Computed values

Within DFT (PBEsol), a neutral Ga-on-Cu antisite in TaRhCuGa (F-43m) (32-atom cell) (remark: doubtful) is found to have a total magnetic moment per cell of 0.319 Bohr magnetons and a maximum local spin moment of 0.037 Bohr magnetons.